Sr2Zn3As2O2 (space group #139) was studied in r2SCAN with spin-orbit coupling, where its r2SCAN spin splitting at the valence band maximum equals 0.000 meV, its linear spin-splitting coefficient at the valence band maximum (r2SCAN) equals 0.00 eV Å, its Rashba-like share of the spin pattern at the top of the valence band (r2SCAN meta-GGA) equals 0.00 %, its CB-edge spin splitting Δc from r2SCAN equals 0.000 meV and its linear-in-k spin-splitting parameter of the conduction band edge from r²SCAN equals 0.00 eV Å.